Computed values

Calculations on HfInF5 (Immm, no. 71) with r²SCAN+rVV10 yield an electron effective mass m* (in-plane) of 0.53 m₀, an electron density-of-states effective mass of 1.0 m₀, an effective density of states in the conduction band at 300 K of 2.5e+19 per cm³, a gap to the next-higher conduction band of 0.78 eV, a valence-band hole effective mass of 5.4 m₀ and an in-plane effective mass of holes of 4.1 m₀.

With r²SCAN+rVV10, we obtain for ZnLiH3 (P21/m, no. 11) an electron effective mass m* (in-plane) of 0.48 m₀, an electron density-of-states effective mass of 3.1 m₀, an effective density of states in the conduction band at 300 K of 1.4e+20 per cm³, a gap to the next-higher conduction band of 0.00 eV, a valence-band hole effective mass of 0.76 m₀ and an in-plane effective mass of holes of 0.52 m₀.

With r²SCAN+rVV10, we obtain for Bi5Nb3O15 (Pnc2) an electron effective mass m* (in-plane) of 0.58 m₀, an electron density-of-states effective mass of 1.6 m₀, an effective density of states in the conduction band at 300 K of 4.9e+19 per cm³, a gap to the next-higher conduction band of 0.00 eV, a valence-band hole effective mass of 6.8 m₀ and an in-plane effective mass of holes of 4.6 m₀.

Calculations on Hg3MnBr8 (R-3m) with r²SCAN+U+rVV10 yield an electron effective mass m* (in-plane) of 0.30 m₀, an electron density-of-states effective mass of 0.29 m₀, an effective density of states in the conduction band at 300 K of 3.9e+18 per cm³, a separation between the lowest conduction band and the next one of the same spin of 0.16 eV, a valence-band hole effective mass of 2.6 m₀ and a hole DOS effective mass of 3.7 m₀.

Calculations on C2H9BKN (P21/c, no. 14) with r²SCAN+rVV10 yield an electron effective mass m* (in-plane) of 0.66 m₀, an electron density-of-states effective mass of 0.88 m₀, an effective density of states in the conduction band at 300 K of 2.1e+19 per cm³, a gap to the next-higher conduction band of 0.26 eV, a valence-band hole effective mass of 8.0 m₀ and an in-plane effective mass of holes of 5.5 m₀.

Calculations on CuMn5O12 (C2/m) with r²SCAN+U+rVV10 yield an electron effective mass m* (in-plane) of 3.6 m₀, an electron density-of-states effective mass of 5.7 m₀, an effective density of states in the conduction band at 300 K of 3.4e+20 per cm³, a separation between the lowest conduction band and the next one of the same spin of 2.21 eV, a ΔE from CBM to opposite-spin CBM of 0.51 eV and a valence-band hole effective mass of 7.4 m₀.

Calculations on SnInICl2 (P1, no. 1) with r²SCAN+rVV10 yield an electron effective mass m* (in-plane) of 1.5 m₀, an electron density-of-states effective mass of 1.2 m₀, an effective density of states in the conduction band at 300 K of 3.5e+19 per cm³, a gap to the next-higher conduction band of 0.44 eV, a valence-band hole effective mass of 0.70 m₀ and an in-plane effective mass of holes of 0.67 m₀.

With r²SCAN+rVV10, we obtain for Sn3Se2S2 (C2/m, no. 12) an electron effective mass m* (in-plane) of 0.41 m₀, an electron density-of-states effective mass of 0.85 m₀, an effective density of states in the conduction band at 300 K of 2e+19 per cm³, a gap to the next-higher conduction band of 1.14 eV, a valence-band hole effective mass of 0.53 m₀ and an in-plane effective mass of holes of 0.67 m₀.

Calculations on FeMg5Cl12 (C2/m, no. 12) with r²SCAN+U+rVV10 yield an electron effective mass m* (in-plane) of 7.5 m₀, an electron density-of-states effective mass of 5.1 m₀, an effective density of states in the conduction band at 300 K of 2.9e+20 per cm³, a separation between the lowest conduction band and the next one of the same spin of 0.20 eV, a ΔE from CBM to opposite-spin CBM of 1.95 eV and a valence-band hole effective mass of 11 m₀.

With r²SCAN+rVV10, we obtain for UNaO3Cl (P21/m, no. 11) an electron effective mass m* (in-plane) of 6.6 m₀, an electron density-of-states effective mass of 25 m₀, an effective density of states in the conduction band at 300 K of 3.1e+21 per cm³, a gap to the next-higher conduction band of 0.00 eV, a valence-band hole effective mass of 5.0 m₀ and an in-plane effective mass of holes of 3.3 m₀.

Calculations on La2NI3 (C2/m, no. 12) with r²SCAN+rVV10 yield an electron effective mass m* (in-plane) of 1.3 m₀, an electron density-of-states effective mass of 1.4 m₀, an effective density of states in the conduction band at 300 K of 4.1e+19 per cm³, a gap to the next-higher conduction band of 1.11 eV, a valence-band hole effective mass of 3.0 m₀ and an in-plane effective mass of holes of 2.2 m₀.

Calculations on ZrNH3F4 (P-1, no. 2) with r²SCAN+rVV10 yield an electron effective mass m* (in-plane) of 4.3 m₀, an electron density-of-states effective mass of 7.5 m₀, an effective density of states in the conduction band at 300 K of 5.1e+20 per cm³, a gap to the next-higher conduction band of 0.14 eV, a valence-band hole effective mass of 2.3 m₀ and an in-plane effective mass of holes of 2.4 m₀.

Calculations on YN3O9 (P21/c, no. 14) with r²SCAN+rVV10 yield an electron effective mass m* (in-plane) of 2.9 m₀, an electron density-of-states effective mass of 3.5 m₀, an effective density of states in the conduction band at 300 K of 1.7e+20 per cm³, a gap to the next-higher conduction band of 0.06 eV, a valence-band hole effective mass of 13 m₀ and an in-plane effective mass of holes of 10 m₀.

Calculations on UCrSe4 (P2/m, no. 10) with r²SCAN+rVV10 yield an electron effective mass m* (in-plane) of 3.2 m₀, an electron density-of-states effective mass of 5.9 m₀, an effective density of states in the conduction band at 300 K of 3.6e+20 per cm³, a separation between the lowest conduction band and the next one of the same spin of 0.00 eV, a valence-band hole effective mass of 3.2 m₀ and an in-plane effective mass of holes of 2.9 m₀.

Calculations on GdSeAt (Pmmn, no. 59) with r²SCAN+rVV10 yield an electron effective mass m* (in-plane) of 3.8 m₀, an electron density-of-states effective mass of 7.2 m₀, an effective density of states in the conduction band at 300 K of 4.9e+20 per cm³, a separation between the lowest conduction band and the next one of the same spin of 0.00 eV, a valence-band hole effective mass of 0.85 m₀ and an in-plane effective mass of holes of 0.96 m₀.

With r²SCAN+rVV10, we obtain for GeSb (C2/m) an electron effective mass m* (in-plane) of 0.33 m₀, an electron density-of-states effective mass of 0.64 m₀, an effective density of states in the conduction band at 300 K of 1.3e+19 per cm³, a gap to the next-higher conduction band of 0.19 eV, a valence-band hole effective mass of 0.23 m₀ and an in-plane effective mass of holes of 0.20 m₀.

With r²SCAN+rVV10, we obtain for NaH2AsO4·H2O (P21/m, no. 11) an electron effective mass m* (in-plane) of 0.56 m₀, an electron density-of-states effective mass of 0.55 m₀, an effective density of states in the conduction band at 300 K of 1e+19 per cm³, a gap to the next-higher conduction band of 1.79 eV, a valence-band hole effective mass of 8.2 m₀ and an in-plane effective mass of holes of 9.7 m₀.

With r²SCAN+rVV10, we obtain for HfTeS4 (P2/m, no. 10) an electron effective mass m* (in-plane) of 0.27 m₀, an electron density-of-states effective mass of 0.72 m₀, an effective density of states in the conduction band at 300 K of 1.5e+19 per cm³, a gap to the next-higher conduction band of 0.24 eV, a valence-band hole effective mass of 0.32 m₀ and an in-plane effective mass of holes of 0.23 m₀.

Calculations on SnInF3 (P21/m, no. 11) with r²SCAN+rVV10 yield an electron effective mass m* (in-plane) of 1.4 m₀, an electron density-of-states effective mass of 1.6 m₀, an effective density of states in the conduction band at 300 K of 4.9e+19 per cm³, a gap to the next-higher conduction band of 0.94 eV, a valence-band hole effective mass of 0.57 m₀ and an in-plane effective mass of holes of 0.49 m₀.

With r²SCAN+rVV10, we obtain for YCl4 (C2/m, no. 12) an electron effective mass m* (in-plane) of 3.3 m₀, an electron density-of-states effective mass of 6.8 m₀, an effective density of states in the conduction band at 300 K of 4.5e+20 per cm³, a gap to the next-higher conduction band of 0.98 eV, a valence-band hole effective mass of 45 m₀ and an in-plane effective mass of holes of 38 m₀.

With r²SCAN+rVV10, we obtain for C22H28MnN4O6 (P-1) an electron effective mass m* (in-plane) of 8.6 m₀, an electron density-of-states effective mass of 4.2 m₀, an effective density of states in the conduction band at 300 K of 2.1e+20 per cm³, a separation between the lowest conduction band and the next one of the same spin of 0.36 eV, a ΔE from CBM to opposite-spin CBM of 0.01 eV and a hole DOS effective mass of 13 m₀.

Calculations on NpGeI6 (C2/m, no. 12) with r²SCAN+rVV10 yield an electron effective mass m* (in-plane) of 2.4 m₀, an electron density-of-states effective mass of 4.2 m₀, an effective density of states in the conduction band at 300 K of 2.1e+20 per cm³, a separation between the lowest conduction band and the next one of the same spin of 0.10 eV, a valence-band hole effective mass of 0.86 m₀ and an in-plane effective mass of holes of 0.64 m₀.

With r²SCAN+rVV10, we obtain for YPaSe4 (C2/m) an electron effective mass m* (in-plane) of 4.3 m₀, an electron density-of-states effective mass of 11 m₀, an effective density of states in the conduction band at 300 K of 8.7e+20 per cm³, a gap to the next-higher conduction band of 0.00 eV, a valence-band hole effective mass of 0.67 m₀ and an in-plane effective mass of holes of 0.60 m₀.

Calculations on SrCl2·2H2O (C2/c, no. 15) with r²SCAN+rVV10 yield an electron effective mass m* (in-plane) of 0.42 m₀, an electron density-of-states effective mass of 0.41 m₀, an effective density of states in the conduction band at 300 K of 6.5e+18 per cm³, a gap to the next-higher conduction band of 1.55 eV, a valence-band hole effective mass of 2.2 m₀ and an in-plane effective mass of holes of 1.6 m₀.